one-shot HSE06 on r2SCAN+rVV10 orbitals and geometries run on substrate-free ZrO₂ film 6 cation layers thick, cut parallel to the (101) plane of the tetragonal P42/nmc crystal, indexed on a 3.6 × 3.6 × 5.2 Å cell, 1×2 cell, bare, doped with 2 La for Zr and 1 O vacancy per 91 Å² cell, dopants in the second cation layer (remark: not checked against measurements) finished: La dopant formation energy with hexagonal La₂O₃ as source and monoclinic ZrO₂ as sink = -0.496 eV per La
r2SCAN on r2SCAN+rVV10 geometries run on a free-standing (001) film of 6 cation layers cut from antipolar orthorhombic (Pbca) HfO2, indexed on a 10.0 × 5.2 × 5.0 Å cell, bare, doped with 2 La for Hf and 1 O vacancy per 52 Å² cell, dopants in the outermost cation layer (remark: not checked against measurements) finished: La dopant formation energy with hexagonal La₂O₃ as source and monoclinic HfO₂ as sink = -0.558 eV per La, doping-induced change in the vacuum level difference (dopant-side surface minus opposite surface) = -2.41 eV
PBEsol on r2SCAN+rVV10 geometries run on slab model of the orthorhombic Pca21 Hf₀.₅Zr₀.₅O₂ (010) surface (free-standing, 6 cation layers), polar axis c, Hf and Zr in alternate planes, 2×1 cell, bare, doped with 1 La for Hf and 1 interstitial H per 53 Å² cell, dopants in the outermost cation layer (remark: not checked against measurements) finished: solution energy with chemical potentials set by H₂O, hexagonal La₂O₃ and monoclinic HfO₂ = -1.996 eV per La, doping-induced change in the vacuum level difference (dopant-side surface minus opposite surface) = -1.68 eV